| compound | system | functional | remark | result |
|---|---|---|---|---|
| Si-C bond rupture in the SiF₃-CH₂OH model cluster by HF(aq), representing a pristine or plasma-processed low-k film | extra explicit waters: 3, etchant: 1 M, mechanism: associative | r2SCAN-D4/SMD//B3LYP-D4 | this method missed its lab check | Gibbs energy barrier at 25 °C (largest rise from the reactants or any minimum reached first) 112.9 kJ/mol; log10 of the Eyring rate per bond in s⁻¹ (25 °C, 1 mol/L of etchant) -7.0 |
| aqueous cleavage of the Si-C bond of SiF3-CH2SiH3 (a cluster model of SiC or SiCO) by F⁻ with NH4⁺ | associative route in 1 M pre-associated etchant with 3 extra explicit solvent waters, an alternative to the lowest-lying route located | ωB97M-V/C-PCM//B3LYP-D4 | this method missed its lab check; rough, as a constrained structure stands in for a saddle | Gibbs energy barrier at 25 °C (largest rise from the reactants or any minimum reached first) 141.5 kJ/mol |
| aqueous cleavage of the Si-O bond of Si-OH at a corner of the cage Si4O6, whose other corners bear H (a cluster model of SiO2) by F⁻ | associative alternative to the lowest reaction path identified, at 1 M etchant with 3 more explicit waters | PBE0-D3(BJ)/SMD//B3LYP-D4 | this method missed its lab check | Gibbs energy barrier at 25 °C (largest rise from the reactants or any minimum reached first) 115.8 kJ/mol |
| In–O bond cleavage in In(OH)₂(H₂O)-OIn(OH)₂(H₂O) (a cluster model of In₂O₃) by aqueous NH₂OH attacking through its O atom | 3 additional explicit water molecules, 1 M etchant, pathway in which the metal first binds the incoming group | PBE0-D3(BJ)/SMD//B3LYP-D4 | this method missed its lab check; the metal has fewer neighbors than in many solids, so may react far more easily than its film; the metal may hold too few waters; ωB97M-V's barriers on metals are below measured ones; forms with a further bridge, which can be much lower, were left out | Gibbs energy barrier at 25 °C (largest rise from the reactants or any minimum reached first) 53.0 kJ/mol; log10 of the Eyring rate per bond in s⁻¹ (25 °C, 1 mol/L of etchant) 3.5 |
| the aqueous cleavage of the Ta-O bond of TaO(OH)2-OTaO(OH)2 (a cluster model of Ta2O5) by NH3 | 3 further explicit waters, etchant at 1 mol/L, a path on which the metal first binds the new group | LC-ωPBE-D3(BJ)/SMD//B3LYP-D4 | this method missed its lab check; the metal has fewer neighbors than in many solids, so may react far more easily than its film; the metal may hold too few waters; ωB97M-V's barriers on metals are below measured ones; forms with a further bridge, which can be much lower, were left out | Gibbs energy barrier at 25 °C (largest rise from the reactants or any minimum reached first, even off the path) 68.9 kJ/mol; log10 of the Eyring rate per bond in s⁻¹ (25 °C, 1 mol/L of etchant) 0.7 |
| hydrolysis of the Si-Si bond in Si(OH)₃-SiH₂SiH₃ (a cluster model of silicon) in aqueous solution | microsolvated by 3 additional waters, in pure water, associative channel | ωB97M-V/SMD//B3LYP-D4 | this method missed its lab check | Gibbs energy barrier at 25 °C (largest rise from the reactants or any minimum reached first) 90.2 kJ/mol; log10 of the Eyring rate per bond in s⁻¹ (25 °C, in pure water) -3.0 |
| aqueous cleavage of the Si-O bond of Si(OH)2-O in the ring Si(OH)2O(SiH2O)4 (a cluster model of SiO2) by F⁻ with NH4⁺ | associative mechanism, 3 additional explicit waters, preformed etchant complex at 1 mol/L | ωB97M-V/SMD//B3LYP-D4 | this method missed its lab check | Gibbs energy barrier at 25 °C (largest rise from the reactants or any minimum reached first) 54.6 kJ/mol; log10 of the Eyring rate per bond in s⁻¹ (25 °C, 1 mol/L of preassociated etchant) 3.2 |
| aqueous acid attack by H₃O⁺ on cluster-modeled AlAs (Al(OH)₂(H₂O)-AsH₂) with hydrolytic Al-As bond rupture | explicit solvation by 3 extra waters, 1 molar etchant, hydrolytic mechanism | LC-ωPBE-D3(BJ)/SMD//B3LYP-D4 | this method missed its lab check; the metal has fewer neighbors than in many solids, so may react far more easily than its film; the metal may hold too few waters; ωB97M-V's barriers on metals are below measured ones | Gibbs energy barrier at 25 °C (largest rise from the reactants or any minimum reached first) 51.9 kJ/mol; log10 of the Eyring rate per bond in s⁻¹ (25 °C, 1 mol/L of etchant) 3.7 |
| aqueous acid attack by H₃O⁺ on cluster-modeled AlSb (Al(OH)₂(H₂O)-SbH₂) with hydrolytic Al-Sb bond rupture | explicit solvation by 3 extra waters, 1 molar etchant, hydrolytic mechanism | LC-ωPBE-D3(BJ)/SMD//B3LYP-D4 | this method missed its lab check; the metal has fewer neighbors than in many solids, so may react far more easily than its film; the metal may hold too few waters; ωB97M-V's barriers on metals are below measured ones | Gibbs energy barrier at 25 °C (largest rise from the reactants or any minimum reached first) 36.5 kJ/mol; log10 of the Eyring rate per bond in s⁻¹ (25 °C, 1 mol/L of etchant) 6.4 |
| cleavage of the Si–O bond by H₃PO₄ in water for the Si(OSiH₃)(OH)₂-OSiH₃ cluster model of SiO₂ | extra explicit waters: 4, etchant: 1 M, mechanism: associative | ωB97M-V/C-PCM//B3LYP-D4 | this method missed its lab check | Gibbs energy barrier at 25 °C (largest rise from the reactants or any minimum reached first) 72.9 kJ/mol; log10 of the Eyring rate per bond in s⁻¹ (25 °C, 1 mol/L of etchant) 0.0 |
| the aqueous cleavage of the Ge-Si bond of GeH(SiH3)2-SiH3 (a cluster model of SiGe) by HF with H3O⁺ | 3 further explicit waters, etchant at 1 mol/L, its parts already together, dissociative path | LC-ωPBE-D3(BJ)/SMD//B3LYP-D4 | this method missed its lab check; ωB97M-V's barriers for Ge and SiGe are far above those from measured etch rates | Gibbs energy barrier at 25 °C (largest rise from the reactants or any minimum reached first) 192.1 kJ/mol; log10 of the Eyring rate per bond in s⁻¹ (25 °C, 1 mol/L of preassociated etchant) -20.9 |
| aqueous cleavage of the Ge-O bond of Ge(OH)3-OSiH3 (a cluster model of SiGe's oxide) by oxalic acid | associative alternative to the lowest reaction path identified, at 1 M etchant with 3 more explicit waters | LC-ωPBE-D3(BJ)/SMD//B3LYP-D4 | this method missed its lab check | Gibbs energy barrier at 25 °C (largest rise from the reactants or any minimum reached first) 54.8 kJ/mol |
| the aqueous cleavage of the Si-N bond of SiCl(OH)2-NHSiH3 (a cluster model of nitride with leftover Cl) by HO2⁻ (keeping its O-O bond) | 3 further explicit waters, etchant at 1 mol/L, associative path | PBE0-D3(BJ)/SMD//B3LYP-D4 | this method missed its lab check; ωB97M-V's Si-N barriers are far below those from measured etch rates | Gibbs energy barrier at 25 °C (largest rise from the reactants or any minimum reached first) 54.5 kJ/mol; log10 of the Eyring rate per bond in s⁻¹ (25 °C, 1 mol/L of etchant) 3.2 |
| water attack on the SiN_x model cluster SiF₃-NHSiH₃ in the aqueous phase with rupture of the Si–N bond | competing associative path, not the lowest found, 2 extra explicit waters, pure water | DLPNO-CCSD(T)/CBS//B3LYP-D4 plus ωB97M-V/SMD solvation | this method missed its lab check; rough, as a constrained structure stands in for a saddle; ωB97M-V's Si-N barriers are far below those from measured etch rates | Gibbs energy barrier at 25 °C (largest rise from the reactants or any minimum reached first) 60.9 kJ/mol |
| wet-chemical oxidation of the Si-H bond in a Si(SiH₃)₃-H cluster representing silicon by aqueous HO₂⁻ | +6 explicit H₂O, c(etchant) = 1 mol/L, stepwise oxidation, alternative to the most favorable path found | r2SCAN-D4/SMD//B3LYP-D4 | this method missed its lab check | Gibbs energy barrier at 25 °C (largest rise from the reactants or any minimum reached first) 50.5 kJ/mol |
| wet-etch step in which aqueous F⁻ breaks the Si-N bond of the SiCN cluster model SiF₃-N(CH₃)SiH₃ | extra explicit waters: 3, etchant: 1 M, mechanism: associative | DLPNO-CCSD(T)/CBS//B3LYP-D4 plus ωB97M-V/SMD solvation | this method missed its lab check; ωB97M-V's Si-N barriers are far below those from measured etch rates | Gibbs energy barrier at 25 °C (largest rise from the reactants or any minimum reached first) 44.8 kJ/mol; log10 of the Eyring rate per bond in s⁻¹ (25 °C, 1 mol/L of etchant) 5.0 |
| aqueous-phase hydrolysis of the In-O linkage by water in the In(OH)₂(H₂O)-OIn(OH)₂(H₂O) cluster representing In₂O₃ | +3 explicit H2O, pure H2O, hydrolysis | LC-ωPBE-D3(BJ)/SMD//B3LYP-D4 | this method missed its lab check; the metal has fewer neighbors than in many solids, so may react far more easily than its film; the metal may hold too few waters; ωB97M-V's barriers on metals are below measured ones; forms with a further bridge, which can be much lower, were left out | Gibbs energy barrier at 25 °C (largest rise from the reactants or any minimum reached first) 29.1 kJ/mol; log10 of the Eyring rate per bond in s⁻¹ (25 °C, in pure water) 7.7 |
| Si–Si scission by aqueous HF/H₃O⁺ in SiH₂(OH)-SiH₃ (Si cluster model) | associative mechanism, 3 additional explicit waters, preformed etchant complex at 1 mol/L | ωB97M-V/SMD//B3LYP-D4 | this method missed its lab check | Gibbs energy barrier at 25 °C (largest rise from the reactants or any minimum reached first) 105.4 kJ/mol; log10 of the Eyring rate per bond in s⁻¹ (25 °C, 1 mol/L of preassociated etchant) -5.7 |
| the aqueous cleavage of the Si-O bond of Si(NH2)(OH)2-OSiH3 (a cluster model of silicon oxynitride) by HF with H3PO4 | 3 further explicit waters, etchant at 1 mol/L, its parts already together, an alternative to the lowest path found, associative path | LC-ωPBE-D3(BJ)/SMD//B3LYP-D4 | this method missed its lab check | Gibbs energy barrier at 25 °C (largest rise from the reactants or any minimum reached first) 64.2 kJ/mol |
| Si–O bond breaking in SiF₃-OSn(OH)₃ (a cluster representing tin silicate) via H₃O⁺-assisted hydrolysis in water | extra explicit waters: 3, etchant: 1 M, mechanism: associative | ωB97M-V/SMD//B3LYP-D4 | this method missed its lab check; a structure keeps a stray imaginary mode; the metal has fewer neighbors than in many solids, so may react far more easily than its film; the metal may hold too few waters; forms with a further bridge, which can be much lower, were left out | Gibbs energy barrier at 25 °C (largest rise from the reactants or any minimum reached first) 41.5 kJ/mol; log10 of the Eyring rate per bond in s⁻¹ (25 °C, 1 mol/L of etchant) 5.5 |
| the aqueous cleavage of the Si-Br bond of Si(SiH3)3-Br (a cluster model of silicon after a halogen's etch) by water (helped by H3PO4) | 3 further explicit waters, etchant at 1 mol/L, associative path | r2SCAN-D4/SMD//B3LYP-D4 | this method missed its lab check; another of the molecules may react from a side branch more easily; rough, as its top isn't a saddle | Gibbs energy barrier at 25 °C (largest rise from the reactants or any minimum reached first) 36.8 kJ/mol; log10 of the Eyring rate per bond in s⁻¹ (25 °C, 1 mol/L of etchant) 6.3 |
| aqueous cleavage of the Si-B bond of SiH2(OH)-BH3⁻ (a cluster model of boron-doped silicon) by F⁻ with NH4⁺ | adduct-free direct pathway, 1 M etchant as a preformed complex, 3 added explicit waters | r2SCAN-D4/SMD//B3LYP-D4 | this method missed its lab check | Gibbs energy barrier at 25 °C (largest rise from the reactants or any minimum reached first) 108.4 kJ/mol; log10 of the Eyring rate per bond in s⁻¹ (25 °C, 1 mol/L of preassociated etchant) -6.2 |
| wet-etch step in which aqueous F⁻ breaks the Ge-O bond of the GeO₂ cluster model Ge(OH)₃-OGe(OH)₃ | associative alternative to the lowest reaction path identified, at 1 M etchant with 4 more explicit waters | r2SCAN-D4/SMD//B3LYP-D4 | this method missed its lab check | Gibbs energy barrier at 25 °C (largest rise from the reactants or any minimum reached first) 59.1 kJ/mol |
| the aqueous cleavage of the Si-C bond of SiF3-C6H5 (a cluster model of a low-k film, as made or after a plasma) by F⁻ | 3 further explicit waters, etchant at 1 mol/L, associative path | r2SCAN-D4/SMD//B3LYP-D4 | this method missed its lab check | Gibbs energy barrier at 25 °C (largest rise from the reactants or any minimum reached first) 98.3 kJ/mol; log10 of the Eyring rate per bond in s⁻¹ (25 °C, 1 mol/L of etchant) -4.4 |
| the aqueous cleavage of the Ge-H bond of Ge(SiH3)3-H (a cluster model of SiGe) by OH⁻ with N(CH3)4⁺ | 3 further explicit waters, etchant at 1 mol/L, its parts already together, a second alternative to the lowest path found, associative path | LC-ωPBE-D3(BJ)/SMD//B3LYP-D4 | this method missed its lab check; ωB97M-V's barriers for Ge and SiGe are far above those from measured etch rates | Gibbs energy barrier at 25 °C (largest rise from the reactants or any minimum reached first) 127.1 kJ/mol |
| aqueous reaction in which the HO₂⁻ anion oxidizes the silicon–germanium bond of the SiGe model cluster Si(OH)F₂-GeH₃ | stepwise oxidation mechanism, 3 additional explicit waters, etchant concentration 1 mol/L | r2SCAN-D4/SMD//B3LYP-D4 | this method missed its lab check; another of the molecules may react from a side branch more easily; rough, as its top isn't a saddle; ωB97M-V's barriers for Ge and SiGe are far above those from measured etch rates | Gibbs energy barrier at 25 °C (largest rise from the reactants or any minimum reached first) 42.6 kJ/mol; log10 of the Eyring rate per bond in s⁻¹ (25 °C, 1 mol/L of etchant) 5.3 |
| aqueous cleavage of the Si-N bond of the silicon oxynitride cluster model Si(OSiH₃)(NH₂)₂-NHSiH₃ by OH⁻ with N(CH₃)₄⁺ | associative route in 1 M pre-associated etchant with 3 extra explicit solvent waters, an alternative to the lowest-lying route located | ωB97M-V/C-PCM//B3LYP-D4 | this method missed its lab check; ωB97M-V's Si-N barriers are far below those from measured etch rates | Gibbs energy barrier at 25 °C (largest rise from the reactants or any minimum reached first) 62.5 kJ/mol |
| breaking of the silicon-silicon bond in SiH(SiH₃)F-SiH₃ (a molecular model of silicon) by the NH₂O⁻ ion in water | associative alternative to the lowest reaction path identified, at 1 M etchant with 3 more explicit waters | r2SCAN-D4/SMD//B3LYP-D4 | this method missed its lab check; rough, as a constrained structure stands in for a saddle | Gibbs energy barrier at 25 °C (largest rise from the reactants or any minimum reached first) 55.4 kJ/mol |
| splitting of the silicon–hydrogen bond of SiH(SiH₃)(OH)–H (a cluster mimicking silicon) by the F⁻ anion in water | extra explicit waters: 3, etchant: 1 M, mechanism: associative | ωB97M-V/SMD//B3LYP-D4 | this method missed its lab check | Gibbs energy barrier at 25 °C (largest rise from the reactants or any minimum reached first) 84.9 kJ/mol; log10 of the Eyring rate per bond in s⁻¹ (25 °C, 1 mol/L of etchant) -2.1; log10 of the second-order Eyring rate constant per bond in L mol⁻¹ s⁻¹ (25 °C, dilute limit) -2.1 |
| cleavage of the Ga–O bond by HCl in water for the GaCl₂(H₂O)-OGa(OH)₂(H₂O) cluster model of Ga₂O₃ | pathway with the new ligand coordinating to the metal first, 3 additional explicit waters, preformed etchant complex at 1 mol/L | ωB97M-V/SMD//B3LYP-D4 | this method missed its lab check; the metal has fewer neighbors than in many solids, so may react far more easily than its film; the metal may hold too few waters; ωB97M-V's barriers on metals are below measured ones; forms with a further bridge, which can be much lower, were left out | Gibbs energy barrier at 25 °C (largest rise from the reactants or any minimum reached first) 33.8 kJ/mol; log10 of the Eyring rate per bond in s⁻¹ (25 °C, 1 mol/L of preassociated etchant) 6.9 |
| aqueous Si-O scission with the H₃PO₄/H₃O⁺ pair as the etchant (Si(OSiH₃)₂(OH)-OSiH₃ cluster for SiO₂) | associative mechanism, 3 additional explicit waters, preformed etchant complex at 1 mol/L | r2SCAN-D4/SMD//B3LYP-D4 | this method missed its lab check | Gibbs energy barrier at 25 °C (largest rise from the reactants or any minimum reached first) 73.8 kJ/mol; log10 of the Eyring rate per bond in s⁻¹ (25 °C, 1 mol/L of preassociated etchant) -0.1 |
| cleavage of the Si–O bond by HF in water for the SiF₃-OSi(OH)₃ cluster model of SiO₂ | no added explicit water, 1 mol L⁻¹ etchant, associative reaction path | ωB97M-V/C-PCM//B3LYP-D4 | this method missed its lab check | Gibbs energy barrier at 25 °C (largest rise from the reactants or any minimum reached first) 105.2 kJ/mol; log10 of the Eyring rate per bond in s⁻¹ (25 °C, 1 mol/L of etchant) -5.6 |